Calculated properties

Na₂AcYSe₄ (P2/m, #10), lead substituting for sodium (PbNa) (site 1 of 2), 1 in 8 | HSE06 | calculated width of the largest electronic gap close to E_F: 2.684 eV | calculated HOMO-LUMO gap: 0.000 eV
HfNb₂TiO₈ (C2, #5), neutral oxygen monovacancy (VO) (next to 2 Nb and 1 Ti), 36-atom cell, from the pure elements | r2SCAN | E_form: 4.58 eV
RhAl₃ (P6₃/mmc, #194), nickel substituting for aluminum (NiAl) (3-fold site), 1 in 24 | PBEsol | DOS near E_F (about ±0.4 eV): 0.224 states/eV per atom
ordered Hf₀.₅Zr₀.₅Ge (R3̄m, #166), neutral zirconium monovacancy (VZr), 28-atom cell | r2SCAN | mean outward relaxation of the nearest neighbours around the defect: -0.092 Å | displacement d_max of the most displaced host atom: 0.094 Å
Ti₂WB₂, (100)-oriented slab, about 9 Å thick (on the ordered crystal's own axes), with Sc for the outermost Ti | HSE06 | calculated electronic band gap: 0.00 eV
Sn4Ge4S3Se5 (Pm), Sb substituting for Se (site 4 of 5), 1 in 10 | LDA (remark: doubtful) | net spin magnetic moment per cell: 0.002 μB | maximum site-projected spin moment: 0.000 μB
Pt₂NiSi₄ (R3̄m, #166), (112̄0) facet, 5.7 Å film | HSE06 | E_vac − E_F: 4.95 eV
IrRhCo₂Al₄ (P4/mmm, #123) | r2SCAN (remark: doubtful) | net spin moment: 0.06 μB per atom
CaMgSc₄O₈ (R3m, #160), titanium substituting for scandium (TiSc) (4-fold site), 1 in 16 | PBEsol | substitution energy: 2.26 eV
CoNi4Al5 (C2/m), (100) surface, 11.7 Å film | HSEsol (remark: doubtful: it includes the strain energy of another functional's geometry) | surface formation energy: 2.20 J/m2
Ca₄SnP (P4/mmm, #123), (1 0 1) facet, 16.4 Å film | HSE06 | E_vac − E_F: 1.99 eV
Ga5P4Sb (Cm), (010) surface, 5.9 Å film | HSE06 | VBM depth below vacuum: 5.61 eV
Li₂OsCl₆ (R3̄, #148), two-dimensional crystal, 1 layer | r2SCAN+rVV10 (remark: doubtful: the run may have ended in a false, metastable or unconverged electronic or spin state) | DOS near E_F (about ±0.2 eV): 0.503 states/eV per atom
Ta2Co3Sn, (10-10) film, about 13 Å thick (on the ordered crystal's own axes), with Ni for the outermost Co | PBEsol | mean distance to the closest neighbouring atom: 2.441 Å | z_max − z_min of the atomic positions: 11.69 Å | nearest-neighbour distance from a substitution site to the rest of the slab: 2.433 Å
SnSTe (R3m), Ga substituting for Sn (3-fold site), 1 in 8 | r2SCAN | unit-cell edge length a: 7.794 Å | unit-cell parameter c: 19.17 Å | doped-site bond distance d_avg, averaged over the 3 nearest neighbours: 2.440 Å | volumetric strain based on volume per atom: -2.639 %
MoRu2Co (P-6m2), (11-20) surface, 8.1 Å film | WC | DOS near E_F (about ±0.2 eV): 1.183 states/eV per atom | spin polarisation of the electronic states near the Fermi level: -16.93 % | maximum site-projected spin moment: 1.815 μB